Simulation summary

compound & symmetry & system & functional & remark & density of states within about 0.4 eV of the Fermi level [states/eV per atom] & spin polarisation near the Fermi level [%] \\
\hline
Co$_2$FeSi & No. 225 & neutral V$_\text{Co}$, 32-atom cell & LDA & doubtful & 0.851 & -46.37 \\